Task: estimate the r2SCAN-L result for B2 nickel monoaluminide.
Answer: DOS near EF (about ±0.2 eV) 0.418 states/eV per atom and Fermi velocity averaged over the Fermi surface 7.261 10⁵ m/s

Q: What does WC give for Ni12AlSi3 (P4/mmm)?
A: The DOS near EF (about ±0.4 eV) is 0.802 states/eV per atom.

Q: What does r2SCAN+rVV10 give for Ga1 In1 Ni1 O6 Sc1 (R3)?
A: The calculated VBM–CBM gap is 0.00 eV.

Task: estimate the vdW-DF3-opt2 result for orthorhombic strontium zirconate (Pnma) (+2% isotropic strain within the (100) plane).
Answer: calculated minimum direct energy gap 3.585 eV

Task: estimate the PET-OMat-S (machine-learned potential) result for Co2 O4 Pt1 Si1 (Fmm2).
Answer: atomic volume 12.5 Å3/atom

Task: estimate the r2SCAN result for FeCoPd6 (P4/mmm).
Answer: DOS near EF (about ±0.2 eV) 0.720 states/eV per atom, spin polarization around the Fermi energy -51.68 % and largest on-site spin moment 3.487 μ_B

Task: estimate the B3PW91 result for rhombohedral perovskite potassium niobate (-2% isotropic strain within the (10-10) plane).
Answer: calculated minimum direct energy gap 4.229 eV

Q: What does PET-OMat-S (machine-learned potential) give for Al3 In2 N7 Sc2 (I4/mmm)?
A: The lowest optical phonon frequency at Γ (imaginary shown as negative) is -168.7 cm^-1.